Simulation summary

Crystal  Symmetry  System  expt.  Method  Result
In2GaSb3  P3m1, #156  neutral Cu at an interstitial site, simulation box of 24 atoms  -  DFT-PBEsol  DOS near E_F (about ±0.4 eV) 0.115 states/eV per atom
ScRu  R-3m, #166  -  ScRu (B2, Pm-3m): density 7.4 g/cm³  DFT-PBE  unit-cell parameter a 4.544 Å; unit cell dimension c 5.563 Å; crystal density 7.314 g/cm3; average nearest-neighbor distance ⟨d_NN⟩ 2.781 Å; mean Sc–neighbor distance (8 nearest neighbors) 2.782 Å
MgCdZn2O4(010) surface  Amm2, #38  7.9 Å thick  -  DFT (LDA)  IP 5.84 eV
Si2CGe  Pmn21, #31  -  -  DFT (LDA)  DOS near E_F (about ±0.2 eV) 0.182 states/eV per atom